Computed values

DFT (PBEsol) gives the band of the Si-O stretch of O bonded to Hf and Si (the lower in wavenumber of 2 such; one mode per cell) at the reacting site after the step O-H* + O-Hf(OH)3* → (O)2Hf(OH)2* + H2O (earlier: HfCl4 binds at O-H and loses Cl as HCl, then H2O replaces the grafted group's Cl with OH, releasing HCl (three times)) on amorphous SiO2 with a surface OH density of 4.1 nm⁻² (cell covering 1.5 square nanometres) (remark: one small patch, and a learned potential made the glass; the product may have lower forms) a mean length of the bonds involved in the stretch of 1.613 angstrom.

DD-RSH-CAM gives interstitial silver in B1 lead selenide a nearest-neighbour Ag–Se distance, charge state +1 of 2.70 angstrom.

r2SCAN+rVV10 predicts that the etch step (*N)(*O)2Si(NH2) + HF(g) → (*N)(*O)2SiF + NH3(g) (HF replacing NH2, with a neighbouring group of the surface as the proton's relay) on a-Si2N2O slab carrying 1.7 NH2, 3.4 OH and 3.4 NH per nm² of surface (fourfold-coordinated Si, initially 1.63/1.64 Å from its O neighbors and 1.71/1.72 Å from its N neighbors, 1.71 Å bond dissociates, 1.18 nm² simulation cell) (remark: its edge-sharing tetrahedra may be unusually reactive; one patch of a glass that a learned potential made; one site of one small amorphous model; the surface is metastable, as it has a lower form) has a highest occupied energy level of the slab relative to vacuum after the reaction step and removal of any gaseous product of -5.71 eV, a lowest unoccupied orbital energy ε_LUMO of the slab relative to E_vac (post-step, any volatile product removed) of -1.22 eV and a post-reaction outward dipole of the simulation cell minus that of the pre-reaction surface (any gas-phase product excluded) of -0.08 e Å.

DD-r2SCAN predicts that the fluorine-gallium pair (F_i–Ga_Ge) in germanium (Ge) (global-minimum configuration found for each charge state) has a defect relaxation volume for q = 0 of 16.9 Å3, a (dE_f/dε_∥)_min over orientations, (001) biaxial strain, tension positive, q = 0 of -102 meV/%, a largest (most positive or least negative) strain derivative of the formation energy among defect orientations, (001) biaxial tension, q = 0 of -101 meV/%, a strain derivative of the defect formation energy for uniaxial stress along [110] (tensile strain positive), charge state 0, minimum over defect orientations of -82 meV/% and a rate of change of the formation energy with uniaxial-stress tensile strain along [110], q = 0, highest value over orientations of -18 meV/%.

rev-vdW-DF2 predicts that the reaction Al(MeCp)Cl* → Al(MeCp)* + Cl* on Al-terminated D023-ZrAl3(110) has an Al-Cl separation at the saddle point for the dissociating bond of 3.25 angstrom, an absolute value of the transition-state imaginary frequency, frozen slab of 42 cm-1, a net Bader charge of the adsorbate at the transition state of -0.86 e and a ZPVE correction to the forward barrier height of -0.01 eV.

HSE06 (partly with r2SCAN force constants) + T-matrix and Boltzmann transport gives iodine on the carbon site in zinc-blende silicon carbide (N_defect = 1e20 cm^-3, charge state +1, free-carrier scattering omitted) (remark: the same calculation in r2SCAN missed its lab check on dopants that give free carriers; the defect's scattering is probably a little low; from a small supercell, whose images affect the defect strongly) an average rate of phonon scattering by defects at 2 THz of 2.7 ns⁻¹, an average rate of phonon scattering by defects at 3 THz of 150 ns⁻¹, an average rate of phonon scattering by defects at 4 THz of 240 ns⁻¹, an average rate of phonon scattering by defects at 6 THz of 62 ns⁻¹, an average rate of phonon scattering by defects at 8 THz of 110 ns⁻¹ and an average rate of phonon scattering by defects at 12 THz of 110 ns⁻¹.

r2SCAN+rVV10 predicts that the reaction Ta-N + HBr → Ta-Br + H-N of one molecule with one Ta-N bond in vitreous Ta3N5 (in the cleavage product of an individual 1.93 Å Ta–N bond chosen for a low-lying transition state, target Ta bearing 6 N, departing N shared by 2 Ta, bridging angle 145°) (remark: a learned potential made the glass; other bonds change too; the molecule falls apart with no barrier; the attacked bond doesn't fully break) has an interatomic distance from the attacked Ta center to the leaving-group N of 2.20 angstrom, a Ta(attacked)–Br(molecule) distance of 2.68 angstrom, a separation between the incoming molecule's Br and the transferred H of 2.31 angstrom and a N···H distance (leaving atom to transferred atom) of 1.04 angstrom.

r2SCAN on r2SCAN+rVV10 geometries gives an S atom (bonded to 4 Ta of the surface) of reacted H2S (split into S (on Ta) and 2 × H (on Ta)) on bare Ta(110) (coverage 0.81 per nm²) (remark: other products may be lower) a Bader atomic charge q(S) in the electronic ground state of -1.07 e, a S Bader charge (core-hole state, incl. hole charge) of -0.76 e and an increase in the adsorbate's Bader electron population with the core hole (an overestimate of the charge transfer) of 0.69.

optB88-vdW//rev-vdW-DF2 gives the reaction RuHF4* + H* → RuF4* + H2* on Ru(0001) (remark: the same calculation in rev-vdW-DF2 missed its lab check; the saddle has no imaginary mode on a rigid slab) an activation barrier with respect to the separately adsorbed reactants of 0.97 eV.

rev-vdW-DF2 predicts that Ir(hfac)(CO)2 adsorbed on Ir(111) precovered with 6.2 CH3 per nm² (1.61 nm² cell, hfac: hexafluoroacetylacetonate) has a net atoms-in-molecules (AIM) charge of the adsorbate of -0.50 e, a ΔΦ (after minus before adsorption) of 0.11 eV and a top harmonic vibrational frequency of the adsorbed species of 3152 cm-1.

r2SCAN on HSE06 geometries gives the fluorine-lithium pair (F_i–Li_Zn) in IGZO (InGaZnO4) (P2/m) (Ga and Zn ordered in rows, charge +1, spin 3/2, about C1 symmetry, nucleus: F with 1 Li at 1.87 Å, 1 Ga at 1.92 Å and 1 Zn at 1.99 Å, part of the defect, 2.32 Å from the atom with the most spin) (remark: in a test radical the isotropic part was over 25% off the all-electron value) a Fermi contact hyperfine constant for ¹⁹F of 26.8 MHz and an anisotropic ¹⁹F hyperfine constant b (A∥ = a + 2b) of -20.1 MHz.

r2SCAN molecular dynamics predicts that a recoiling B atom in boron nitride (BN) (F-43m) (E_PKA = 97.2 eV, one run, T = 0 K, 184 atoms, CN = 4 (N), initial velocity along [-1 0.15 0.55], 46° off the PKA→bonded neighbor vector, impact parameter b = 0.7 Å to N 2.9 Å ahead) has an excess potential energy over the defect-free crystal at t = 23.05 fs of 61.53 eV, an excess potential energy over the defect-free crystal at t = 34.42 fs of 80.28 eV, an excess potential energy over the defect-free crystal at t = 51.45 fs of 60.23 eV, an excess potential energy over the defect-free crystal at t = 76.62 fs of 57.96 eV, an excess potential energy over the defect-free crystal at t = 114.61 fs of 48.54 eV and an excess potential energy over the defect-free crystal at t = 172.57 fs of 40.98 eV.

DFT (r2SCAN) gives a Zn atom (neighbours O at 1.93, 2.02 and 2.08 Å; H at 1.73 Å; nearest metal In at 3.09 Å; 1.73 Å from the defect) at an O vacancy holding one H (charge +1; as H on metal; the missing O was bonded to 2 In and 2 Zn; nearest metals Zn at 1.9 Å, In at 2.2 Å, In at 2.3 Å, Zn at 2.7 Å and In at 3.8 Å) in non-crystalline In-Zn oxide of metal composition In:Zn = 5:1 (remark: such values missed their lab check; a learned potential made the glass) a ⁶⁷Zn quadrupolar coupling constant C_Q of -12.8 MHz and an EFG asymmetry parameter η of 0.13.

LAK on r2SCAN geometries gives an O atom (bonded to 1 In and 2 Ga; to 3 Ga without the defect; 2.58 Å from the defect) at an O vacancy (charge +2; the missing O was bonded to 1 In and 2 Ga; nearest metals Ga at 2.1 Å, Ga at 2.4 Å, In at 2.5 Å, Ga at 3.6 Å and Ga at 3.6 Å) in non-crystalline In-Ga oxide of metal composition In:Ga = 1:5 (remark: such values missed their lab check; a learned potential made the glass; includes a lasting rearrangement of the glass) a ¹⁷O quadrupole coupling C_Q (eQV_zz/h) of -5.74 MHz.

r2SCAN+rVV10 predicts that a surface O atom (bonded to 3 Al; 3.2 Å below the adsorbate-free surface's top heavy atom) beside reacted MeOH (split into CH3O (on Al) and H (on O)) on clean surface of Al2O3 in the amorphous phase (adsorption density 0.90 nm⁻²) (remark: one small patch, and a learned potential made the glass; other products may be lower) has a min. O-Al bond distance of 1.80 angstrom and a d_max(O–Al) of 1.96 angstrom.

hybrid DFT (HSE06) gives substitutional aluminum (Al_In) with additional fluorine near the a-HfO2/a-In2O3 heterointerface (0.3 Å from interface 1 on the amorphous In2O3 side) (remark: one site in one model; the passivant doesn't stay bonded at the defect) a total spin magnetisation in charge state -1 of 0.00 μB.

r2SCAN+rVV10//rev-vdW-DF2 gives the reaction cyclo[C(CHCH2)CHCHCHCH]* → cyclo[C(CCH2)CHCHCHCH]* + H* on Ni-terminated δ-Ni2Si(100) (axes b < a < c) precovered with 15.3 Si per nm² (1.05 nm² of surface per periodic cell) (remark: the same calculation in rev-vdW-DF2 missed its lab check on clean surfaces' barriers; the barrier may be too high, as the path starts above the reactants' lowest state) an E_TS − E_IS, with the adsorbed reactant as initial state of 1.87 eV and a transition-state destabilization relative to the clean surface, both energies referenced to the gas (positive = less stable) of 1.94 eV.

rev-vdW-DF2 predicts that the reaction (CH3)2NNH2* → N(CH3)2* + NH2* on Mo(110) precovered with 2.3 (EtCp) per nm² (1.75 nm² of surface per periodic cell) (remark: this method missed its lab check on clean surfaces' barriers; any barrier to entering the layer is left out) has an E_TS − E(gas-phase reactant) of -0.48 eV.

optB86b-vdW on r2SCAN geometries gives rhenium on the silicon site in rhodium silicide (RhSi) (Pnma) (rich limits from the elemental reference phases or the onset of spontaneous vacancy formation, neglecting secondary compound phases) (remark: not checked against measurements) a dissolution energy of Re from bulk Re (Rh-rich) of 2.51 eV and a dissolution energy of Re from bulk Re (Si-rich) of 4.07 eV.

DFT (r2SCAN) gives an O atom (bonded to 1 In, 2 Ga and 1 Zn; 3.25 Å from the defect) at interstitial H (charge +1; as a hydroxyl; nearest metals In at 2.5 Å, In at 2.6 Å, Ga at 2.6 Å, Zn at 2.7 Å and In at 2.7 Å) in amorphous In-Ga-Zn-O (In:Ga:Zn = 2:1:3) (remark: such values missed their lab check; a learned potential made the glass) a ¹⁷O quadrupole coupling C_Q (eQV_zz/h) of -2.47 MHz and an EFG asymmetry parameter η of 0.52.

DD-PBE0 on HSE06 geometries predicts that N on O's site next to a vacancy of Y in cubic Y2O3 (Ia-3) (charge -1, spin 1/2, on the Y site with 6 O at a mean 2.28 Å, about C1 symmetry, nucleus: Y with 5 O at 2.21 to 2.34 Å and 1 N at 2.55 Å, 2.55 Å from the atom with the most spin) (remark: this charge is never the stable one) has a N↑ − N↓ in the atom's Voronoi cell of 0.001 electrons.

harmonic transition-state theory on rev-vdW-DF2 predicts that SiF3N(CH3)2* dissociation into N(CH3)2* and SiF3* on the Co/Si-terminated CoSi(100) surface (remark: this method missed its lab check on barriers; the saddle is mainly another motion than the bond's breaking) has a log10 of the probability of reaction per surface impingement from the gas at 300 °C of -2.8.

DFT (r2SCAN) predicts that a Ga atom (bonded to 5 O; to 6 O without the defect; 2.34 Å from the defect) at an O vacancy holding one H (charge +1; as H on metal; the missing O was bonded to 1 In, 2 Ga and 1 Zn; nearest metals Ga at 1.8 Å, Zn at 2.1 Å, Ga at 2.3 Å, In at 2.4 Å and Ga at 3.5 Å) in amorphous In-Ga-Zn oxide (In:Ga:Zn = 1:4:1) (remark: such values missed their lab check; a learned potential made the glass) has a ⁷¹Ga C_Q of 18.1 MHz and an EFG asymmetry parameter η of 0.35.

PBE0-D3(BJ) on r2SCAN+rVV10 geometries gives the reaction Ga-O + NH3 → Ga-NH2 + H-O of one molecule with one Ga-O bond in vitreous Ga2O3 (reaction at the bond whose TS lies lowest of those examined) (remark: barely checked against measurements; a learned potential made the glass; probably about 0.2 eV too low, to judge by coupled cluster on molecules; the search is unsure in glasses with a metal; the attacked bond doesn't fully break) an activation energy relative to the molecule's lowest-energy state next to the bond of 0.89 eV.

r2SCAN+rVV10 predicts that the band of the symmetric B-H stretch of BH2 bonded to two Si (one mode per cell) at the reacting site after the step B2H6(g) → BH3* + BH3(g) (at the two atoms of one dimer (bare Si and bare Si)) on otherwise H-terminated Si(001)-2×1 (cell covering 2.4 square nanometres) (remark: not checked against measurements; the product may have lower forms) has an absolute IR intensity A per cell (E-field perpendicular to the surface) of 22 km/mol.

LAK on r2SCAN geometries predicts that a Zn atom (bonded to 5 O; 3.73 Å from the defect) at an O vacancy holding one H (charge -1; as H on metal; the missing O was bonded to 2 In and 2 Zn; nearest metals Zn at 1.7 Å, Zn at 2.0 Å, In at 2.1 Å, In at 2.1 Å and In at 3.1 Å) in amorphous In-Ga-Zn-O (In:Ga:Zn = 1:1:2) (remark: such values missed their lab check; a learned potential made the glass; it may ionize in a larger cell; metals trap two of the electrons, and in HSE06 such forms are almost never as stable as charge +1) has a ⁶⁷Zn quadrupolar coupling constant C_Q of 17.5 MHz.

HSE06 ΔSCF on r2SCAN geometries gives the nearest metal to an H on metal at an O vacancy holding one H (charge +1) in non-crystalline In-Ga oxide of metal composition In:Ga = 3:1 (remark: not checked against measurements; a learned potential made the glass; without the cell's charged background, about 0.2 eV higher per unit of positive charge; some sites aren't minima in HSE06; some sites include a lasting rearrangement of the glass) a ΔE_B(Ga 2p) relative to the Ga average in the defect-free film (mean of 10 sites where the atom is Ga) of 0.18 eV, a minimum Ga 2p core-level binding-energy shift over 10 Ga sites (relative to the Ga mean in the defect-free film) of -0.14 eV, a XPS binding-energy shift of Ga 2p from the gallium average in the defect-free film (highest value among 10 sites where the probed atom is Ga) of 0.48 eV, a site-averaged gallium 2p core-electron binding energy shift (ΔCEBE) for the 7 sites bonded to 3 oxygen and 1 hydrogen atoms, relative to the gallium mean in the defect-free film of 0.18 eV and a site-averaged gallium 2p core-electron binding energy shift (ΔCEBE) for the 3 sites bonded to 4 oxygen and 1 hydrogen atoms, relative to the gallium mean in the defect-free film of 0.17 eV.

r2SCAN with semicore states gives an O atom (bonded to 2 In and 1 Ga at 1.96 to 2.11 Å) in amorphous In-Ga-Zn oxide (In:Ga:Zn = 4:1:1) (defect-free, quenched sample 6) (remark: such values missed their lab check; a learned potential made the glass) a ¹⁷O quadrupole coupling C_Q (eQV_zz/h) of 3.17 MHz.

HSE06 ΔSCF predicts that a Si atom (bonded to 3 N at 1.64 to 1.69 Å; 2.1 Å from the defect's centre; 1.8 Å into the amorphous Si3N4 from the interface at the metal face (0001) of Al0.25Ga0.75N) at an N vacancy (charge +3; 1.2 Å into the amorphous Si3N4 from the interface at the metal face (0001) of Al0.25Ga0.75N) in a stack of Si3N4/Al0.25Ga0.75N (polar faces) (remark: atoms' shifts narrowly missed their lab check; one small model of the interface; the frozen core made Si's shifts 12% too large in test molecules) has a Si 2p core-level shift (CLS) referenced to the same atom in the defect-free cell of 2.06 eV.

harmonic transition-state theory on r2SCAN+rVV10//rev-vdW-DF2 gives Si3H8* → SiH3SiHSiH3* + H* on Cl-precovered, Si-terminated tetragonal WSi2(112) (8.0 Cl/nm²) (1.24 nm² of surface per periodic cell) (remark: the same calculation in rev-vdW-DF2 missed its lab check on clean surfaces' barriers; the surface itself rearranges; the layer rearranges into a lower form than its reference; the layer has a lower arrangement that the search missed; counts from the reactant's rearranged layer; the top may be too high, as its layer is in a higher form than the reactant's; may include a further rebuilding of the surface) a decadic logarithm of the forward rate coefficient in s⁻¹ at 200 °C of -6.3, a decadic logarithm of the forward rate coefficient in s⁻¹ at 300 °C of -3.3 and a decadic logarithm of the forward rate coefficient in s⁻¹ at 400 °C of -1.1.

r2SCAN+rVV10 gives GaN(10-10) with Ga–F and N–H capping, one per top atom, after 3.0 N per nm² have each given way to 3 F (simulation cell with a 0.99 nm² cross-section parallel to the surface) (remark: a rebuilt layer, which a real surface needn't reach; from a provisional projection) an average ICOHP of the F-Ga bonds for added F coordinated to 2 Ga of -4.33 eV and a ⟨ICOBI⟩(F–Ga), added F, CN_Ga = 2 of 0.38.

DFT (PBEsol) predicts that the band of the N-H stretch of hydrogen-bonded NH2 bonded to Hf and Si (one mode per cell) at the reacting site after the step N-H* + Hf(NMe2)4 → N-Hf(NMe2)3* + HNMe2 on β-Si3N4(10-10) covered with NH2 (4.5 nm⁻²) and NH (4.5 nm⁻²) (cell covering 1.3 square nanometres) (remark: not checked against measurements; the product may have lower forms) has an absolute IR intensity A per cell (E-field perpendicular to the surface) of 2.9 km/mol.